First-principles data

* MgSiO3 (R32): DFT-PBE average electron effective mass 0.38 m0
* GaBP2 (R3m): DFT-PBEsol average electron effective mass 0.31 m0
* Ge2BiSb3Te8 (Pm), sheet, 1 layer: rev-vdW-DF2 average electron effective mass 0.09 m0
* InAl3O6 (indium aluminum oxide) (R3): DFT-PBE average electron effective mass 0.35 m0
* In3GaSc2N6 (indium gallium scandium nitride) (Cm): DFT-PBEsol average electron effective mass 0.18 m0
* ScBiO2Se (Cmcm): DFT-PBEsol average electron effective mass 0.51 m0
* WMoS2Se2 (Cm), two-dimensional structure, N = 5 layers: PBE+D3(BJ) (remark: doubtful) average electron effective mass 0.73 m0
* Sb8Te3Se2S7 (Pm): DFT (LDA) average electron effective mass 0.28 m0
* As4SeS5, two-dimensional structure: revTPSS average electron effective mass 0.79 m0
* WMoSe4 (tungsten molybdenum selenide) (Pmmn), two-dimensional structure, 1-layer-thick film: PBE+D3(BJ) (remark: doubtful) average electron effective mass 0.68 m0
* YSc3AlGaN6 (C2): DFT-r2SCAN average electron effective mass 0.43 m0
* In3AlGa2N6 (indium aluminum gallium nitride) (Cm): DFT-PBE average electron effective mass 0.09 m0
* Al5As4Sb (R3m): DFT (LDA) average electron effective mass 0.32 m0
* AlGa5As2Sb4 (C222): DFT (LDA) average electron effective mass 0.02 m0
* SnGe2SiO8 (Pmmn): DFT-r2SCAN average electron effective mass 0.28 m0
* NaLiH2 (sodium lithium hydride) (P4/mmm): DFT-r2SCAN (remark: doubtful) average electron effective mass 0.47 m0
* ZnCdBi4O12 (Pm): SCAN (remark: doubtful: the gap is so narrow that the bands may be inverted) average electron effective mass 0.35 m0
* Sb4S3Se3 (P2/m), two-dimensional structure, N = 2 layers: PBE+D3(BJ) average electron effective mass 0.14 m0
* SbBiSeTe2 (R3m), two-dimensional structure, N = 2 layers: PBE+D3(BJ) average electron effective mass 0.08 m0
* Mg3Zn2O5 (C2/m): PBE+U average electron effective mass 0.29 m0
* YScIn2AlN5 (Imm2): DFT (LDA) (remark: doubtful) average electron effective mass 0.41 m0
* In2GaAl2As5 (indium gallium aluminum arsenide) (R3m): DFT-PBEsol (remark: doubtful: the gap is so narrow that the bands may be inverted) average electron effective mass 0.03 m0
* SbPO4, two-dimensional structure: DFT-PBEsol average electron effective mass 1.86 m0
* SnGeS2Se2 (Pm): r2SCAN+rVV10 average electron effective mass 0.41 m0